First-principles data

1. Ba3Lu2O6 [Cmce]: G0W0 with spin-orbit coupling calculated electronic band gap 4.1 eV